Computed values

At the Boltzmann equation in r²SCAN, with Be's mass set to 111 level, BeCdGe$_{2}$P$_{4}$ (space group I-4) (temperature: 300, mass of: Be, mass: 111.0) shows a mean lattice thermal conductivity at 300 K by the Boltzmann equation in r2SCAN, with one element's mass changed of 18.69 W/(m K), a lattice thermal conductivity in its best direction at 300 K by the Boltzmann equation in r2SCAN, with one element's mass changed of 19.28 W/(m K), a lattice thermal conductivity in its worst direction at 300 K by the Boltzmann equation in r2SCAN, with one element's mass changed of 17.53 W/(m K), a ratio of the best direction's lattice thermal conductivity to the worst's at 300 K by the Boltzmann equation in r2SCAN, with one element's mass changed of 1.10, a mean lattice thermal conductivity with one isotope of each element at 300 K by the Boltzmann equation in r2SCAN, with one element's mass changed of 19.53 W/(m K) and a mean width of the phonons, as a share of their frequency, at 300 K by the Boltzmann equation in r2SCAN, with one element's mass changed of 0.50 %.
At the Boltzmann equation in r²SCAN+rVV10, with Ga's mass set to 7 level, Hf$_{2}$GaN (space group P6$_{3}$/mmc) (temperature: 300, mass of: Ga, mass: 7.0) (remark: without scattering by electrons; metallic, and in good metals electrons carry most of the heat; the lattice part leaves out scattering by electrons, so may be too high) shows a mean lattice thermal conductivity at 300 K by the Boltzmann equation in r2SCAN, with one element's mass changed of 52.63 W/(m K), a lattice thermal conductivity in its best direction at 300 K by the Boltzmann equation in r2SCAN, with one element's mass changed of 61.65 W/(m K), a lattice thermal conductivity in its worst direction at 300 K by the Boltzmann equation in r2SCAN, with one element's mass changed of 34.60 W/(m K), a ratio of the best direction's lattice thermal conductivity to the worst's at 300 K by the Boltzmann equation in r2SCAN, with one element's mass changed of 1.78, a mean lattice thermal conductivity with one isotope of each element at 300 K by the Boltzmann equation in r2SCAN, with one element's mass changed of 59.76 W/(m K) and a lattice thermal conductivity along a at 300 K by the Boltzmann equation in r2SCAN, with one element's mass changed of 61.65 W/(m K).
According to Boltzmann equation in r²SCAN, with Ca's mass set to 87.6, CaMg$_{14}$ZnO$_{16}$ (space group I4/mmm) (temperature: 300, grain: 20, mass of: Ca, mass: 87.6) has a mean lattice thermal conductivity at 300 K by the Boltzmann equation in r2SCAN, with one element's mass changed of 16.25 W/(m K), a lattice thermal conductivity in its best direction at 300 K by the Boltzmann equation in r2SCAN, with one element's mass changed of 16.50 W/(m K), a lattice thermal conductivity in its worst direction at 300 K by the Boltzmann equation in r2SCAN, with one element's mass changed of 16.12 W/(m K), a ratio of the best direction's lattice thermal conductivity to the worst's at 300 K by the Boltzmann equation in r2SCAN, with one element's mass changed of 1.02, a mean lattice thermal conductivity with one isotope of each element at 300 K by the Boltzmann equation in r2SCAN, with one element's mass changed of 16.72 W/(m K) and a mean width of the phonons, as a share of their frequency, at 300 K by the Boltzmann equation in r2SCAN, with one element's mass changed of 1.08 %.
At the Boltzmann equation in r²SCAN, with S's mass set to 79 level, Y2SiS (space group I41/amd) (temperature: 300, mass of: S, mass: 79.0) (remark: without scattering by electrons; metallic, and in good metals electrons carry most of the heat; the lattice part leaves out scattering by electrons, so may be too high) shows a mean lattice thermal conductivity at 300 K by the Boltzmann equation in r2SCAN, with one element's mass changed of 20.58 W/(m K), a lattice thermal conductivity in its best direction at 300 K by the Boltzmann equation in r2SCAN, with one element's mass changed of 21.24 W/(m K), a lattice thermal conductivity in its worst direction at 300 K by the Boltzmann equation in r2SCAN, with one element's mass changed of 19.26 W/(m K), a ratio of the best direction's lattice thermal conductivity to the worst's at 300 K by the Boltzmann equation in r2SCAN, with one element's mass changed of 1.10, a mean lattice thermal conductivity with one isotope of each element at 300 K by the Boltzmann equation in r2SCAN, with one element's mass changed of 20.84 W/(m K) and a lattice thermal conductivity along a at 300 K by the Boltzmann equation in r2SCAN, with one element's mass changed of 21.24 W/(m K).
According to Boltzmann equation in r²SCAN, with Al's mass set to 69.7, Ga3AlSb4 (space group P-43m) (temperature: 300, mass of: Al, mass: 69.7) has a mean lattice thermal conductivity at 300 K by the Boltzmann equation in r2SCAN, with one element's mass changed of 38.43 W/(m K), a lattice thermal conductivity in its best direction at 300 K by the Boltzmann equation in r2SCAN, with one element's mass changed of 38.43 W/(m K), a lattice thermal conductivity in its worst direction at 300 K by the Boltzmann equation in r2SCAN, with one element's mass changed of 38.43 W/(m K), a ratio of the best direction's lattice thermal conductivity to the worst's at 300 K by the Boltzmann equation in r2SCAN, with one element's mass changed of 1.00, a mean lattice thermal conductivity with one isotope of each element at 300 K by the Boltzmann equation in r2SCAN, with one element's mass changed of 39.18 W/(m K) and a mean width of the phonons, as a share of their frequency, at 300 K by the Boltzmann equation in r2SCAN, with one element's mass changed of 0.49 %.
At the Boltzmann equation in r²SCAN+rVV10, with Zn's mass set to 112.4 level, CuZn$_{2}$GaTe$_{4}$ (space group I-42m) (temperature: 300, mass of: Zn, mass: 112.4) shows a mean lattice thermal conductivity at 300 K by the Boltzmann equation in r2SCAN, with one element's mass changed of 9.82 W/(m K), a lattice thermal conductivity in its best direction at 300 K by the Boltzmann equation in r2SCAN, with one element's mass changed of 10.03 W/(m K), a lattice thermal conductivity in its worst direction at 300 K by the Boltzmann equation in r2SCAN, with one element's mass changed of 9.39 W/(m K), a ratio of the best direction's lattice thermal conductivity to the worst's at 300 K by the Boltzmann equation in r2SCAN, with one element's mass changed of 1.07, a mean lattice thermal conductivity with one isotope of each element at 300 K by the Boltzmann equation in r2SCAN, with one element's mass changed of 10.08 W/(m K) and a mean width of the phonons, as a share of their frequency, at 300 K by the Boltzmann equation in r2SCAN, with one element's mass changed of 1.17 %.
According to Boltzmann equation in r²SCAN, with Te's mass set to 209, Ge(TeO$_{3}$)$_{2}$ (space group P2$_{1}$/c) (temperature: 300, mass of: Te, mass: 209.0) has a mean lattice thermal conductivity at 300 K by the Boltzmann equation in r2SCAN, with one element's mass changed of 6.84 W/(m K), a lattice thermal conductivity in its best direction at 300 K by the Boltzmann equation in r2SCAN, with one element's mass changed of 10.80 W/(m K), a lattice thermal conductivity in its worst direction at 300 K by the Boltzmann equation in r2SCAN, with one element's mass changed of 4.08 W/(m K), a ratio of the best direction's lattice thermal conductivity to the worst's at 300 K by the Boltzmann equation in r2SCAN, with one element's mass changed of 2.65, a mean lattice thermal conductivity with one isotope of each element at 300 K by the Boltzmann equation in r2SCAN, with one element's mass changed of 7.01 W/(m K) and a mean width of the phonons, as a share of their frequency, at 300 K by the Boltzmann equation in r2SCAN, with one element's mass changed of 1.33 %.
According to Boltzmann equation in r²SCAN+rVV10, with Hg's mass set to 112.4, HgCd2S3 (space group Cc) (temperature: 300, mass of: Hg, mass: 112.4) has a mean lattice thermal conductivity at 300 K by the Boltzmann equation in r2SCAN, with one element's mass changed of 1.50 W/(m K), a lattice thermal conductivity in its best direction at 300 K by the Boltzmann equation in r2SCAN, with one element's mass changed of 1.59 W/(m K), a lattice thermal conductivity in its worst direction at 300 K by the Boltzmann equation in r2SCAN, with one element's mass changed of 1.36 W/(m K), a ratio of the best direction's lattice thermal conductivity to the worst's at 300 K by the Boltzmann equation in r2SCAN, with one element's mass changed of 1.17, a mean lattice thermal conductivity with one isotope of each element at 300 K by the Boltzmann equation in r2SCAN, with one element's mass changed of 1.51 W/(m K) and a mean width of the phonons, as a share of their frequency, at 300 K by the Boltzmann equation in r2SCAN, with one element's mass changed of 3.30 %.
At the Boltzmann equation in r²SCAN, with Ba's mass set to 40 level, BaSbO$_{2}$Cl (space group Cmcm) (temperature: 300, mass of: Ba, mass: 40.0) shows a mean lattice thermal conductivity at 300 K by the Boltzmann equation in r2SCAN, with one element's mass changed of 4.54 W/(m K), a lattice thermal conductivity in its best direction at 300 K by the Boltzmann equation in r2SCAN, with one element's mass changed of 8.54 W/(m K), a lattice thermal conductivity in its worst direction at 300 K by the Boltzmann equation in r2SCAN, with one element's mass changed of 1.99 W/(m K), a ratio of the best direction's lattice thermal conductivity to the worst's at 300 K by the Boltzmann equation in r2SCAN, with one element's mass changed of 4.29, a mean lattice thermal conductivity with one isotope of each element at 300 K by the Boltzmann equation in r2SCAN, with one element's mass changed of 4.58 W/(m K) and a mean width of the phonons, as a share of their frequency, at 300 K by the Boltzmann equation in r2SCAN, with one element's mass changed of 2.31 %.
At the Boltzmann equation in r²SCAN, with Cu's mass set to 32 level, sulvanite-type Cu3TaS4 (space group P-43m) (temperature: 300, mass of: Cu, mass: 32.0) shows a mean lattice thermal conductivity at 300 K by the Boltzmann equation in r2SCAN, with one element's mass changed of 6.10 W/(m K), a lattice thermal conductivity in its best direction at 300 K by the Boltzmann equation in r2SCAN, with one element's mass changed of 6.10 W/(m K), a lattice thermal conductivity in its worst direction at 300 K by the Boltzmann equation in r2SCAN, with one element's mass changed of 6.10 W/(m K), a ratio of the best direction's lattice thermal conductivity to the worst's at 300 K by the Boltzmann equation in r2SCAN, with one element's mass changed of 1.00, a mean lattice thermal conductivity with one isotope of each element at 300 K by the Boltzmann equation in r2SCAN, with one element's mass changed of 6.13 W/(m K) and a mean width of the phonons, as a share of their frequency, at 300 K by the Boltzmann equation in r2SCAN, with one element's mass changed of 2.19 %.
According to Boltzmann equation in r²SCAN, with Al's mass set to 69, ZnAl$_{2}$GeN$_{4}$ (space group Pmn2$_{1}$) (temperature: 300, mass of: Al, mass: 69.0) has a mean lattice thermal conductivity at 300 K by the Boltzmann equation in r2SCAN, with one element's mass changed of 94.31 W/(m K), a lattice thermal conductivity in its best direction at 300 K by the Boltzmann equation in r2SCAN, with one element's mass changed of 99.27 W/(m K), a lattice thermal conductivity in its worst direction at 300 K by the Boltzmann equation in r2SCAN, with one element's mass changed of 91.71 W/(m K), a ratio of the best direction's lattice thermal conductivity to the worst's at 300 K by the Boltzmann equation in r2SCAN, with one element's mass changed of 1.08, a mean lattice thermal conductivity with one isotope of each element at 300 K by the Boltzmann equation in r2SCAN, with one element's mass changed of 101.25 W/(m K) and a mean width of the phonons, as a share of their frequency, at 300 K by the Boltzmann equation in r2SCAN, with one element's mass changed of 0.44 %.
At the Boltzmann equation in r²SCAN, with N's mass set to 28 level, ZnIn$_{2}$GeN$_{4}$ (space group Pmn2$_{1}$) (temperature: 300, mass of: N, mass: 28.0) shows a mean lattice thermal conductivity at 300 K by the Boltzmann equation in r2SCAN, with one element's mass changed of 27.12 W/(m K), a lattice thermal conductivity in its best direction at 300 K by the Boltzmann equation in r2SCAN, with one element's mass changed of 29.65 W/(m K), a lattice thermal conductivity in its worst direction at 300 K by the Boltzmann equation in r2SCAN, with one element's mass changed of 25.41 W/(m K), a ratio of the best direction's lattice thermal conductivity to the worst's at 300 K by the Boltzmann equation in r2SCAN, with one element's mass changed of 1.17, a mean lattice thermal conductivity with one isotope of each element at 300 K by the Boltzmann equation in r2SCAN, with one element's mass changed of 27.55 W/(m K) and a mean width of the phonons, as a share of their frequency, at 300 K by the Boltzmann equation in r2SCAN, with one element's mass changed of 0.71 %.
At the Boltzmann equation in r²SCAN, with Li's mass set to 23 level, LiPmTe2 (space group P3m1) (temperature: 300, mass of: Li, mass: 23.0) shows a mean lattice thermal conductivity at 300 K by the Boltzmann equation in r2SCAN, with one element's mass changed of 2.99 W/(m K), a lattice thermal conductivity in its best direction at 300 K by the Boltzmann equation in r2SCAN, with one element's mass changed of 3.71 W/(m K), a lattice thermal conductivity in its worst direction at 300 K by the Boltzmann equation in r2SCAN, with one element's mass changed of 1.57 W/(m K), a ratio of the best direction's lattice thermal conductivity to the worst's at 300 K by the Boltzmann equation in r2SCAN, with one element's mass changed of 2.37, a mean lattice thermal conductivity with one isotope of each element at 300 K by the Boltzmann equation in r2SCAN, with one element's mass changed of 3.02 W/(m K) and a mean width of the phonons, as a share of their frequency, at 300 K by the Boltzmann equation in r2SCAN, with one element's mass changed of 2.23 %.
At the Boltzmann equation in r²SCAN, with Lu's mass set to 87.6 level, Lu$_{2}$O$_{2}$(O$_{2}$) (space group C2/m) (temperature: 300, mass of: Lu, mass: 87.6) shows a mean lattice thermal conductivity at 300 K by the Boltzmann equation in r2SCAN, with one element's mass changed of 22.36 W/(m K), a lattice thermal conductivity in its best direction at 300 K by the Boltzmann equation in r2SCAN, with one element's mass changed of 24.33 W/(m K), a lattice thermal conductivity in its worst direction at 300 K by the Boltzmann equation in r2SCAN, with one element's mass changed of 19.59 W/(m K), a ratio of the best direction's lattice thermal conductivity to the worst's at 300 K by the Boltzmann equation in r2SCAN, with one element's mass changed of 1.24, a mean lattice thermal conductivity with one isotope of each element at 300 K by the Boltzmann equation in r2SCAN, with one element's mass changed of 22.38 W/(m K) and a mean width of the phonons, as a share of their frequency, at 300 K by the Boltzmann equation in r2SCAN, with one element's mass changed of 0.94 %.
According to Boltzmann equation in r²SCAN, with Si's mass set to 116.2, chalcopyrite magnesium silicon arsenide (temperature: 300, mass of: Si, mass: 116.2) has a mean lattice thermal conductivity at 300 K by the Boltzmann equation in r2SCAN, with one element's mass changed of 15.09 W/(m K), a lattice thermal conductivity in its best direction at 300 K by the Boltzmann equation in r2SCAN, with one element's mass changed of 16.01 W/(m K), a lattice thermal conductivity in its worst direction at 300 K by the Boltzmann equation in r2SCAN, with one element's mass changed of 14.63 W/(m K), a ratio of the best direction's lattice thermal conductivity to the worst's at 300 K by the Boltzmann equation in r2SCAN, with one element's mass changed of 1.09, a mean lattice thermal conductivity with one isotope of each element at 300 K by the Boltzmann equation in r2SCAN, with one element's mass changed of 15.32 W/(m K) and a mean width of the phonons, as a share of their frequency, at 300 K by the Boltzmann equation in r2SCAN, with one element's mass changed of 0.60 %.
At the Boltzmann equation in r²SCAN, with Li's mass set to 63.5 level, chalcopyrite lithium aluminum telluride (temperature: 300, mass of: Li, mass: 63.5) shows a mean lattice thermal conductivity at 300 K by the Boltzmann equation in r2SCAN, with one element's mass changed of 3.74 W/(m K), a lattice thermal conductivity in its best direction at 300 K by the Boltzmann equation in r2SCAN, with one element's mass changed of 4.16 W/(m K), a lattice thermal conductivity in its worst direction at 300 K by the Boltzmann equation in r2SCAN, with one element's mass changed of 3.53 W/(m K), a ratio of the best direction's lattice thermal conductivity to the worst's at 300 K by the Boltzmann equation in r2SCAN, with one element's mass changed of 1.18, a mean lattice thermal conductivity with one isotope of each element at 300 K by the Boltzmann equation in r2SCAN, with one element's mass changed of 3.81 W/(m K) and a mean width of the phonons, as a share of their frequency, at 300 K by the Boltzmann equation in r2SCAN, with one element's mass changed of 1.22 %.
According to Boltzmann equation in r²SCAN, with O's mass set to 4, zircon-type lutetium orthovanadate (space group I4$_{1}$/amd) (temperature: 300, mass of: O, mass: 4.0) has a mean lattice thermal conductivity at 300 K by the Boltzmann equation in r2SCAN, with one element's mass changed of 13.14 W/(m K), a lattice thermal conductivity in its best direction at 300 K by the Boltzmann equation in r2SCAN, with one element's mass changed of 15.40 W/(m K), a lattice thermal conductivity in its worst direction at 300 K by the Boltzmann equation in r2SCAN, with one element's mass changed of 12.01 W/(m K), a ratio of the best direction's lattice thermal conductivity to the worst's at 300 K by the Boltzmann equation in r2SCAN, with one element's mass changed of 1.28, a mean lattice thermal conductivity with one isotope of each element at 300 K by the Boltzmann equation in r2SCAN, with one element's mass changed of 13.14 W/(m K) and a mean width of the phonons, as a share of their frequency, at 300 K by the Boltzmann equation in r2SCAN, with one element's mass changed of 1.86 %.
At the Boltzmann equation in r²SCAN, with Ag's mass set to 197 level, YAgO2 (space group P63/mmc) (temperature: 300, mass of: Ag, mass: 197.0) shows a mean lattice thermal conductivity at 300 K by the Boltzmann equation in r2SCAN, with one element's mass changed of 16.27 W/(m K), a lattice thermal conductivity in its best direction at 300 K by the Boltzmann equation in r2SCAN, with one element's mass changed of 22.08 W/(m K), a lattice thermal conductivity in its worst direction at 300 K by the Boltzmann equation in r2SCAN, with one element's mass changed of 13.36 W/(m K), a ratio of the best direction's lattice thermal conductivity to the worst's at 300 K by the Boltzmann equation in r2SCAN, with one element's mass changed of 1.65, a mean lattice thermal conductivity with one isotope of each element at 300 K by the Boltzmann equation in r2SCAN, with one element's mass changed of 16.46 W/(m K) and a mean width of the phonons, as a share of their frequency, at 300 K by the Boltzmann equation in r2SCAN, with one element's mass changed of 1.54 %.
At the Boltzmann equation in r²SCAN, with Ag's mass set to 63.5 level, AgZnGaTe3 (space group Cm) (temperature: 300, mass of: Ag, mass: 63.5) shows a mean lattice thermal conductivity at 300 K by the Boltzmann equation in r2SCAN, with one element's mass changed of 4.02 W/(m K), a lattice thermal conductivity in its best direction at 300 K by the Boltzmann equation in r2SCAN, with one element's mass changed of 4.48 W/(m K), a lattice thermal conductivity in its worst direction at 300 K by the Boltzmann equation in r2SCAN, with one element's mass changed of 3.53 W/(m K), a ratio of the best direction's lattice thermal conductivity to the worst's at 300 K by the Boltzmann equation in r2SCAN, with one element's mass changed of 1.27, a mean lattice thermal conductivity with one isotope of each element at 300 K by the Boltzmann equation in r2SCAN, with one element's mass changed of 4.07 W/(m K) and a mean width of the phonons, as a share of their frequency, at 300 K by the Boltzmann equation in r2SCAN, with one element's mass changed of 1.86 %.
At the Boltzmann equation in r²SCAN, with Li's mass set to 107.9 level, LiCuGa$_{2}$Te$_{4}$ (space group I-4) (temperature: 300, mass of: Li, mass: 107.9) shows a mean lattice thermal conductivity at 300 K by the Boltzmann equation in r2SCAN, with one element's mass changed of 4.40 W/(m K), a lattice thermal conductivity in its best direction at 300 K by the Boltzmann equation in r2SCAN, with one element's mass changed of 4.55 W/(m K), a lattice thermal conductivity in its worst direction at 300 K by the Boltzmann equation in r2SCAN, with one element's mass changed of 4.32 W/(m K), a ratio of the best direction's lattice thermal conductivity to the worst's at 300 K by the Boltzmann equation in r2SCAN, with one element's mass changed of 1.05, a mean lattice thermal conductivity with one isotope of each element at 300 K by the Boltzmann equation in r2SCAN, with one element's mass changed of 4.50 W/(m K) and a mean width of the phonons, as a share of their frequency, at 300 K by the Boltzmann equation in r2SCAN, with one element's mass changed of 1.74 %.
At the Boltzmann equation in r²SCAN, with Lu's mass set to 45 level, LuCuO$_{2}$ (space group R-3m) (temperature: 300, mass of: Lu, mass: 45.0) shows a mean lattice thermal conductivity at 300 K by the Boltzmann equation in r2SCAN, with one element's mass changed of 21.72 W/(m K), a lattice thermal conductivity in its best direction at 300 K by the Boltzmann equation in r2SCAN, with one element's mass changed of 25.71 W/(m K), a lattice thermal conductivity in its worst direction at 300 K by the Boltzmann equation in r2SCAN, with one element's mass changed of 19.72 W/(m K), a ratio of the best direction's lattice thermal conductivity to the worst's at 300 K by the Boltzmann equation in r2SCAN, with one element's mass changed of 1.30, a mean lattice thermal conductivity with one isotope of each element at 300 K by the Boltzmann equation in r2SCAN, with one element's mass changed of 22.41 W/(m K) and a mean width of the phonons, as a share of their frequency, at 300 K by the Boltzmann equation in r2SCAN, with one element's mass changed of 1.20 %.
According to Boltzmann equation in r²SCAN, with Hg's mass set to 112.4, CuHg$_{2}$AlTe$_{4}$ (space group I-4) (temperature: 300, mass of: Hg, mass: 112.4) has a mean lattice thermal conductivity at 300 K by the Boltzmann equation in r2SCAN, with one element's mass changed of 1.62 W/(m K), a lattice thermal conductivity in its best direction at 300 K by the Boltzmann equation in r2SCAN, with one element's mass changed of 1.75 W/(m K), a lattice thermal conductivity in its worst direction at 300 K by the Boltzmann equation in r2SCAN, with one element's mass changed of 1.56 W/(m K), a ratio of the best direction's lattice thermal conductivity to the worst's at 300 K by the Boltzmann equation in r2SCAN, with one element's mass changed of 1.12, a mean lattice thermal conductivity with one isotope of each element at 300 K by the Boltzmann equation in r2SCAN, with one element's mass changed of 1.62 W/(m K) and a mean width of the phonons, as a share of their frequency, at 300 K by the Boltzmann equation in r2SCAN, with one element's mass changed of 3.57 %.
According to Boltzmann equation in r²SCAN+rVV10, with Na's mass set to 2, NaSnP (space group P6$_{3}$mc) (temperature: 300, grain: 20, mass of: Na, mass: 2.0) has a mean lattice thermal conductivity at 300 K by the Boltzmann equation in r2SCAN, with one element's mass changed of 6.49 W/(m K), a lattice thermal conductivity in its best direction at 300 K by the Boltzmann equation in r2SCAN, with one element's mass changed of 8.38 W/(m K), a lattice thermal conductivity in its worst direction at 300 K by the Boltzmann equation in r2SCAN, with one element's mass changed of 2.71 W/(m K), a ratio of the best direction's lattice thermal conductivity to the worst's at 300 K by the Boltzmann equation in r2SCAN, with one element's mass changed of 3.09, a mean lattice thermal conductivity with one isotope of each element at 300 K by the Boltzmann equation in r2SCAN, with one element's mass changed of 6.93 W/(m K) and a mean width of the phonons, as a share of their frequency, at 300 K by the Boltzmann equation in r2SCAN, with one element's mass changed of 3.13 %.
At the Boltzmann equation in r²SCAN+rVV10, with Br's mass set to 126.9 level, tetragonal bismuthyl bromide (temperature: 300, mass of: Br, mass: 126.9) shows a mean lattice thermal conductivity at 300 K by the Boltzmann equation in r2SCAN, with one element's mass changed of 3.93 W/(m K), a lattice thermal conductivity in its best direction at 300 K by the Boltzmann equation in r2SCAN, with one element's mass changed of 5.46 W/(m K), a lattice thermal conductivity in its worst direction at 300 K by the Boltzmann equation in r2SCAN, with one element's mass changed of 0.86 W/(m K), a ratio of the best direction's lattice thermal conductivity to the worst's at 300 K by the Boltzmann equation in r2SCAN, with one element's mass changed of 6.35, a mean lattice thermal conductivity with one isotope of each element at 300 K by the Boltzmann equation in r2SCAN, with one element's mass changed of 3.94 W/(m K) and a mean width of the phonons, as a share of their frequency, at 300 K by the Boltzmann equation in r2SCAN, with one element's mass changed of 3.31 %.